amorphous GaF3, reaction Ga* + 3 F* + NH3(g) → Ga vacancy + GaF3(NH3)(g) at a top Ga atom (originally bonded to 5 F), 1.39 nm² cell by r2SCAN+rVV10 (remark: not checked against measurements; one site of one small amorphous model) → overall reaction energy, normalized per atom removed 1.37 eV
fluorinated monoclinic ZrO2(-111) surface at a F coverage of 18.0 nm⁻², reaction Zr* + 4 F* + 4 HBr(g) → Zr vacancy + ZrBr4(g) + 4 HF(g) at a top Zr atom (originally bonded to 6 F; already out on the surface, 6.4 Å from its lattice site), rebuilt surface geometry, in-plane cell area 1.33 nm² by ωB97M-V//r2SCAN+rVV10 (remark: r2SCAN+rVV10 missed its lab check on which materials etch; the surface has many rebuilt forms, and lower ones may exist; the surface is metastable, as it has a lower form) → overall reaction energy, normalized per atom removed 3.38 eV
amorphous-phase HfOF2, reaction Hf* + 4 F* + 4 SiH4(g) → Hf vacancy + HfH4(g) + 4 SiH3F(g) at a top Hf atom (originally bonded to 6 F), 1.39 nm² slab cell by r2SCAN+rVV10 (remark: this method missed its lab check on which materials etch; one site of one small amorphous model) → overall reaction energy, normalized per atom removed 7.95 eV
LaF3(0001), reaction La* + 3 F* + 2 PEt3(g) → La vacancy + LaF3(PEt3)2(g) at a top La atom (originally bonded to 9 F), 1.33 nm² cell by r2SCAN+rVV10 (remark: not checked against measurements) → overall reaction energy, normalized per atom removed 4.55 eV
(001) CuCl2 surface, reaction Cu* + 2 Cl* + CH3COOH(g) → Cu vacancy + CuCl(CH3COO)(g) + HCl(g) at a top Cu atom (originally bonded to 4 Cl), 1.67 nm² slab cell by RPBE//r2SCAN+rVV10 (remark: r2SCAN+rVV10 missed its lab check on which materials etch; a lower magnetic state may exist; its electronic state is in doubt) → overall reaction energy, normalized per atom removed 1.43 eV
bulk solid phase of CoCl2 (space group R-3m), etch reaction CoCl2(s) + 2 N2H4(g) → CoCl2(N2H4)2(g) by rev-vdW-DF2//r2SCAN+rVV10 (remark: only r2SCAN+rVV10 has a lab check's verdict; another spin state is close in energy) → overall reaction energy, normalized per atom removed -0.46 eV
bulk solid phase of ScF3 (space group Pm-3m), etch reaction ScF3(s) + 2 THF(g) → ScF3(THF)2(g) by HSE06-D3(BJ)//r2SCAN+rVV10 (remark: only r2SCAN+rVV10 has a lab check's verdict) → overall reaction energy, normalized per atom removed 1.35 eV
bulk solid phase of Al2O3 (space group R-3c), etch reaction 1/2 Al2O3(s) + 3 HCl(g) + 2 PEt3(g) → AlCl3(PEt3)2(g) + 1.5 H2O(g) by rev-vdW-DF2//r2SCAN+rVV10 (remark: only r2SCAN+rVV10 has a lab check's verdict) → overall reaction energy, normalized per atom removed -0.92 eV